the (0001) hexagonal Bi3Se3O surface [No. 176] (15.1 Å film) was studied in SevenNet-0 (machine-learned potential), where its specific surface energy equals 0.06 J/m2.

Within PET-OMat-S (machine-learned potential), the (010) orthorhombic KNaPdS2 surface [No. 36] (5.5 Å film) is found to have a specific surface energy of 0.36 J/m2.